DFT results

r2SCAN predicts that Fe3Rh3SiGe2 (P-6) (remark: doubtful: it includes the strain energy of another functional's geometry) has a ΔH_mix relative to FeRhGe (P-62m) and FeRhSi (P-62m) of 3.403 meV/atom.
revPBE predicts that the (101) surface of L10 NiFe (P4/mmm) (6.2 Å film) has a N(E) within ~0.2 eV of EF of 0.909 states/eV per atom, a degree of spin polarisation around EF of -64.96 % and a highest spin moment of any atom of 2.829 μB.
PBEsol predicts that ordered Si0.5Ge0.5 (Pmma) has a formation energy per atom of 0.02 eV/atom.
PBEsol gives the (100) PdNiSi2 surface (Pmn2_1) (10.2 Å film) a workfunction of 4.78 eV.
PBEsol gives the (010) CoFe surface (P2_1/m) (5.9 Å film) a N(E) within ~0.2 eV of EF of 0.947 states/eV per atom, a degree of spin polarisation around EF of -64.14 % and a highest spin moment of any atom of 2.731 μB.
PBE predicts that the (110) surface of HfTiN2 (P4/mmm) (8.7 Å film) has a workfunction of 2.38 eV.
MACE-MPA-0 (machine-learned potential) predicts that a neutral cobalt antisite on the aluminum site (Co_Al) (site 2 of 3) in IrCoCu2Al4 (Cmm2) (32-atom cell, from the pure elements) has an E_f of 1.78 eV.
PBEsol predicts that ordered Na0.75Li0.25BO2 (P1) has a density ρ of 2.095 g/cm³, a mean NN distance of 1.559 Å, a lattice parameter a of 4.457 Å, a b lattice parameter of 6.013 Å, a lattice parameter c of 7.698 Å and a mean separation ⟨d⟩ between lithium and its 4 closest neighbors of 2.090 Å.
r2SCAN predicts that neutral interstitial lanthanum (La_i) in LaNiSi (I4_1md) (30-atom cell) has a N(E) within ~0.4 eV of EF of 0.683 states/eV per atom.
r2SCAN gives Pd4SiGe3 (I4mm) a formation energy per atom of -0.37 eV/atom.
PBE gives a nanosheet of vanadium(III) oxide bromide (VOBr) a workfunction of 5.01 eV.
LDA predicts that the (100) CoMnAs2 surface (Pmn2_1) (3.4 Å film) has a N(E) within ~0.2 eV of EF of 0.860 states/eV per atom, a degree of spin polarisation around EF of -9.82 % and a highest spin moment of any atom of 2.577 μB.
r2SCAN+D3(BJ) gives AlIn3N4 (Pm-3m) (remark: doubtful: it includes the strain energy of another functional's geometry) a ΔH_mix relative to AlN (Fm-3m) and InN (Fm-3m) of 213.0 meV/atom.
PET-OMat-S (machine-learned potential) gives the (010) IrPtSi2 surface (Pmc2_1) (6.0 Å film) an E_surf of 1.63 J m⁻².
MACE-MPA-0 (machine-learned potential) predicts that the (10-10) In3AsSb2 surface (P-3m1) (10.6 Å film) has an E_surf of 0.40 J m⁻².
PBEsol predicts that Zn substituting for Cu in Cu (Fm-3m) (1 in 27) (remark: doubtful: it includes the strain energy of another functional's geometry) has a ΔE_sub of -0.35 eV.